DFT results

## bare TiN(100) slab, MoF6 adsorbed on a full inhibitor layer of butanal (bound by butanal → C4H7O* + ½ H2; 5.6 per nm²), 1.78 nm² of surface per supercell
transition-state theory on optB88-vdW//r2SCAN+rVV10 results
remark: not checked against measurements; it binds more strongly between the inhibitors; the adsorbed precursor is ionized, so this holds only at about one per cell; with estimated vibrations
Arrhenius activation energy of molecular desorption (400 °C): 1.23 eV
log10 of the rate constant of molecular desorption in s⁻¹ (250 °C): 3.4
log10 of the rate constant of molecular desorption in s⁻¹ (400 °C): 6.1
log10 of the rate constant of molecular desorption in s⁻¹ (550 °C): 7.8

## amorphous In-Ga oxide (In:Ga = 1:5), O atom (neighbours Ga at 1.78 Å (which has 3 O), Ga at 1.91 Å (4 O), Ga at 2.11 Å (5 O); 2.77 Å from the defect) at an O vacancy holding two H (charge +1; as H2; the missing O was bonded to 1 In and 2 Ga; nearest metals Ga at 1.9 Å, Ga at 2.2 Å, In at 2.4 Å, Ga at 3.3 Å and Ga at 3.6 Å)
LAK on r2SCAN geometries results
remark: not checked against measurements; a learned potential made the glass; this form is never the stable one in HSE06
isotropic ¹⁷O hyperfine coupling: -17.7 MHz
principal ¹⁷O hyperfine value (smallest in size): -11.8 MHz
principal ¹⁷O hyperfine value (middle in size): -11.9 MHz
principal ¹⁷O hyperfine value (largest in size): -29.5 MHz

## rutile SnO2 in P42/mnm, vacancy of Sn, charge -1, spin 1/2, about C1 symmetry, nucleus: Sn with 6 O at 2.01 to 2.39 Å, 2.39 Å from the atom with the most spin
PBEsol on HSE06 geometries results
remark: the state is in doubt; the isotropic part lacks core polarization
isotropic ¹¹⁹Sn hyperfine coupling a: 129 MHz
axial ¹¹⁹Sn hyperfine coupling b (A∥ = a + 2b): 1.33 MHz

## ZB gallium arsenide, substitutional C impurity at the Ga site, 1E20 defects/cc, defect charge -1, free-carrier scattering off
PBEsol (partly with r2SCAN force constants) + T-matrix and Boltzmann transport results
remark: the same calculation in r2SCAN missed its lab check on dopants that give free carriers; the defect's scattering is probably a little low; from a small supercell, whose images affect the defect strongly; the force constants are rough
lattice thermal conductivity at 200 K: 32.2 W/(m K)
lattice thermal conductivity at 400 K: 18.0 W/(m K)
lattice thermal conductivity at 600 K: 12.4 W/(m K)

## Ru(0001) with a quarter monolayer of atomic oxygen adsorbed at hcp hollows in a (2×2) arrangement, C atom (bonded to 3 H and N; C-N 1.45 Å; one of 2 alike) of intact adsorbed SiMe2(NMe2)2, at a coverage of 0.99/nm²
PBEsol ΔSCF on r2SCAN+rVV10 geometries results
remark: its lab check passed, but had no case like this; the hole is probably overscreened in this small cell
core-level C 1s binding energy (from the Fermi level, calibrated to one measured line): 285.57 eV

## amorphous In-Ga-Zn oxide (In:Ga:Zn = 3:1:2), Ga atom (bonded to 4 O; 3.94 Å from the defect) at an O vacancy holding two H (charge +2; as one H on metal and a hydroxyl; the missing O was bonded to 1 In, 1 Ga and 2 Zn; nearest metals Zn at 1.7 Å, Ga at 2.0 Å, Zn at 2.1 Å, In at 3.0 Å and Ga at 3.4 Å)
r2SCAN meta-GGA results
remark: not checked against measurements; a learned potential made the glass; includes a lasting rearrangement of the glass; without the cell's charged background, about 0.2 eV higher per unit of positive charge; with the core hole its sign may differ
initial-state Ga 1s binding-energy shift (relative to its element's mean in the defect-free film): 0.34 eV
initial-state Ga 1s binding-energy shift (relative to the same atom without the defect): -0.01 eV

## the aqueous equilibrium [In(NH2OH)(H2O)5]³⁺ ⇌ [In(NH2OH)(OH)(H2O)4]²⁺ + H⁺, ligand, in any protonation state: hydroxylamine
DLPNO-CCSD(T)/CBS//B3LYP-D4 plus ωB97M-V/SMD solvation with no outer waters and a literature proton hydration energy results
remark: the same calculation in ωB97M-V/SMD missed its lab check; the method's mean absolute error on like measurements is 4.4 log units
pKa at 25 °C: -1.3

## reaction Mo((CH3)3CN)2(N(CH3)2)2(g) + 2 SiH4(g) → MoSi2(s) + 2 CH3C(CH2)CH3(g) + 2 CH3NCH2(g) + 6 H2(g) + N2(g)
optB88-vdW//rev-vdW-DF2 results
remark: this method missed its lab check, putting depositions too far uphill
electronic reaction energy: 2.68 eV
reaction free energy with each gas at 1 bar (200 °C): -3.31 eV
reaction free energy with each gas at 1 bar (300 °C): -4.37 eV
reaction free energy with each gas at 1 bar (400 °C): -5.45 eV